Simulation summary

r²SCAN predicts that F on O's site in amorphous InGaZnO4 (charge -1, as a fluoride ion, with two electrons trapped near it, with F bonded to Ga at 1.93 Å, In at 2.22 Å) (remark: a learned potential made the glass) has a highest harmonic wavenumber of the defect with the host atoms frozen of 376 cm⁻¹ and a Bader charge on that F atom of -0.80 e.

rev-vdW-DF2//r2SCAN+rVV10 predicts that HfCl4 adsorbed on a full inhibitor layer of trimethoxy(phenyl)silane (bound by SiPh(OMe)3 + H* → SiC8H11O2* + CH4O; 2.5 per nm²), less one molecule per cell, on amorphous HfO2 surface with an OH density of 6.7 nm⁻² (in-plane cell area 1.19 nm²) (remark: not checked against measurements; includes a rearrangement of the surface; one patch of a glass that a learned potential made; the reference layer relaxed to a lower form) has a molecular adsorption energy (negative if bound) of -2.10 eV.

scalar-relativistic r2SCAN predicts that an isolated pair of neutral Sr and Cs atoms (lowest electronic state found, relative to the separate atoms) (remark: not checked against measurements) has a potential energy of interaction with the atoms 0.8 Å apart of 626.1 eV, a potential energy of interaction with the atoms 0.9 Å apart of 405.1 eV, a potential energy of interaction with the atoms 1 Å apart of 275.2 eV, a potential energy of interaction with the atoms 1.1 Å apart of 192.6 eV, a potential energy of interaction with the atoms 1.2 Å apart of 137.1 eV and a potential energy of interaction with the atoms 1.3 Å apart of 98.25 eV.

r2SCAN+rVV10 gives lone Sr atom on a substrate-free h-BN monolayer with a four-atom hole left by taking out one B and its three nearest neighbours (adatom at its binding site) (remark: this method missed its lab check) a normal distance to the central plane of the 2D layer of 1.50 Å.